First-principles data

According to r2SCAN with HSE06 band edges, an Ir dopant on a Hf site in monoclinic HfO2 [P21/c] (remark: spin-orbit coupling matters here, and is left out; less sure for a partly filled d or f shell; an unsure finite-size correction; the host's gap may be too narrow) has a (−5/−3) CTL above the VBM of 5.18 eV and a (−5/−3) CTL below the CBM of 0.50 eV. According to G₀W₀@r2SCAN + r2SCAN relaxation energies, a Ru dopant on a Zr site in O6 Pb2 Ti1 Zr1 [R3m] (remark: less sure for a partly filled d or f shell; a charge may not be stable; the host's gap is unsure; not converged with the cell's size; not checked against measurements) has a (+3/+4) CTL above the VBM of 0.54 eV and a (−2/−1) CTL above the VBM of 2.65 eV. According to DD-RSH-CAM, a P dopant on a S site in Ge4 S3 Se1 [P-1] (chemically ordered alloy, 2i site, 3 Ge neighbors, mean bond length 2.44 Å) (remark: may be too deep; this method missed its lab check) has a (−1/0) CTL above the VBM of 0.23 eV and a (−1/0) CTL below the CBM of 1.35 eV. According to r2SCAN with HSE06 band edges, Nb on Ca's site in CaF2 [Fm-3m] (remark: less sure for a partly filled d or f shell; the host's gap may be too narrow) has a (+1/+2) CTL above the VBM of 4.43 eV, a (+1/+2) CTL below the CBM of 5.02 eV, a (0/+1) CTL above the VBM of 8.06 eV, a (0/+1) CTL below the CBM of 1.38 eV, a (−1/0) CTL above the VBM of 9.02 eV and a (−1/0) CTL below the CBM of 0.42 eV. According to G₀W₀@r2SCAN + r2SCAN relaxation energies, Na on Si's site in HfSiO4 [I41/amd] (remark: the host's gap may be too narrow; the carriers probably lie mostly on the host's atoms; not converged with the cell's size; not checked against measurements) has a (+2/+3) CTL above the VBM of 1.64 eV, a (+1/+2) CTL above the VBM of 1.20 eV and a (0/+1) CTL above the VBM of 2.37 eV. At the DD-r2SCAN level, a Hf dopant on an Y site in cubic Y2O3 [Ia-3] (Y site surrounded by 6 O atoms averaging 2.28 Å away, m_tot(q = +1) = 0 μB, m_tot(q = 0) = 1 μB, q = +1 not in its ground-state configuration) shows a (0/+1) CTL above the VBM of 5.89 eV and a (0/+1) CTL below the CBM of 0.92 eV. At the HISS level, the C-Na pair (C_Si–Na_i) in diamond cubic Si (spin-polarized, total moment 0 μB at charge state +1 and 1 μB at charge state 0) (remark: one charge is never the lowest (negative U); the pair isn't bound at some charges; this method missed its lab check) shows a (0/+1) CTL above the VBM of 1.25 eV and a (0/+1) CTL below the CBM of 0.17 eV. At the HSE06 hybrid DFT level, interstitial Mn in O3 W1 [P21/c] (remark: a lower state may be missing; a less sure level; less sure for a partly filled d or f shell; the host's gap is unsure; this method missed its lab check) shows a (+3/+4) CTL above the VBM of 1.24 eV, a (+3/+4) CTL below the CBM of 1.93 eV, a (+2/+3) CTL above the VBM of 1.50 eV and a (+2/+3) CTL below the CBM of 1.67 eV.